Cr$_4$LaN$_4$ (space group I4/m) / r2SCAN / quadrupole coupling size (Cr) 11.3 MHz / highest NQR line (Cr) 5.69 MHz / field gradient Vzz (N) -0.81 ×10²¹ V/m² / field gradient's asymmetry (N) 0.58 / quadrupole coupling size (N) 0.403 MHz / highest NQR line (N) 0.360 MHz
Y2Te2S (space group Ibam) / r²SCAN+rVV10 / nearest neighbours (Y–S) 2.70 Å / nearest neighbours (Y–Te) 3.03 Å
Ba3Zn9In2 (space group Immm) / r2SCAN / permittivity at 633 nm (ε1) -6.8 / permittivity at 633 nm (ε2) 24
AuTi$_2$C (space group P6$_3$/mmc) / r2SCAN / energy of formation -0.73 eV/atom
Rb$_3$HSe (space group Pm$\bar{3}$m) / HSE06 / theoretical band gap 3.41 eV
CoTa$_2$As (space group P2$_1$/m) / r2SCAN / states at the Fermi level per eV per atom of its element (Ta 5d) 0.48 / states at the Fermi level per eV per atom of its element (Co 3d) 0.67 / states at the Fermi level per eV per atom of its element (As 4s) 0.006 / states at the Fermi level per eV per atom of its element (As 4p) 0.070
LaSrON (space group R3m) / r2SCAN / electrons per atom (filled shells, N 2p) 4.2 / band centre from the valence band top (filled shells, N 2p) -0.45 eV
Ho$_2$SmCs$_3$S$_6$ (space group C2/m) / r²SCAN+rVV10 / nearest neighbours (Ho–S) 2.75 Å / nearest neighbours (Sm–S) 2.81 Å / nearest neighbours (Cs–S) 3.43 Å